First-principles data

With TASK, we obtain for an O vacancy with added H near the interface of amorphous Al2O3 on amorphous SiO2 (2.6 Å into the amorphous Al2O3 from interface 1) (remark: one site in one model; includes a wider rearrangement of the stack; an unsure charge correction; the same calculation in HSE06 missed its lab check) a +1/-1 trap level above the valence band edge of amorphous Al2O3 of 4.30 eV.
With HSE, we obtain for oxygen interstitial close to the amorphous Al2O3/amorphous In3GaZn2O8 interface (distance to interface 2 = 5.0 Å, in a-Al2O3, local coordination 2 Al + 1 O at q = 0, 3 Al at q = -2) (remark: one site in one model; a metastable level; its depth differs with its charge; this method missed its lab check) a -1/-2 trap level above the valence band edge of amorphous Al2O3 of 1.20 eV and a conduction band minimum of amorphous Al2O3 minus the (-1/-2) charge transition level of 4.24 eV.
With HSE, we obtain for interstitial O near the interface of amorphous ZrO2 on amorphous Al2O3 (4.9 Å into the amorphous Al2O3 from interface 1, bonded to 2 Al + 1 O at charge +2, bonded to 4 Al at charge -2) (remark: one site in one model; a metastable level; includes a wider rearrangement of the stack; not converged with the cell's size; this method missed its lab check) a -1/-2 trap level above the valence band edge of amorphous Al2O3 of 1.56 eV and a conduction band minimum of amorphous Al2O3 minus the (-1/-2) charge transition level of 3.88 eV.
With HSE, we obtain for a P vacancy near the interface of Al2O3 on In-terminated InP(001) (1.9 Å into the InP from interface 2, the lower cation-terminated (001) face of InP against Al2O3, at a site bonded to 4 In) (remark: one site in one model; one charge is only metastable; includes a wider rearrangement of the stack; this method missed its lab check) a 0/-3 trap level above the valence band edge of amorphous Al2O3 of 3.11 eV and a conduction band minimum of amorphous Al2O3 minus the (0/-3) charge transition level of 2.33 eV.
With HSE, we obtain for interstitial O near the interface of Al2O3 on cation-terminated In0.5Ga0.5As(001) (0.8 Å into the In0.5Ga0.5As from interface 2, the lower cation-terminated (001) face of In0.5Ga0.5As against Al2O3, bonded to 1 As + 1 In at charge 0, bonded to 1 Ga + 2 In at charge -2) (remark: one site in one model; one charge is only metastable; this method missed its lab check) a 0/-2 trap level above the valence band edge of amorphous Al2O3 of 2.75 eV, a conduction band minimum of amorphous Al2O3 minus the (0/-2) charge transition level of 2.69 eV, a -1/-2 CTL relative to the In0.5Ga0.5As VBM of -0.14 eV, a CTL (-1/-2) depth below the In0.5Ga0.5As CBM of 0.66 eV, a -1/-2 trap level above the valence band edge of amorphous Al2O3 of 1.79 eV and a conduction band minimum of amorphous Al2O3 minus the (-1/-2) charge transition level of 3.65 eV.